Calculated properties

When HfZnP in Pm is calculated with r2SCAN+rVV10, the net spin moment is 0.0 Bohr magnetons per atom.
When palladium telluride (PdTe₅) in P2/m, monoclinic is calculated with r2SCAN+rVV10, the net spin moment is 0.0 Bohr magnetons per atom.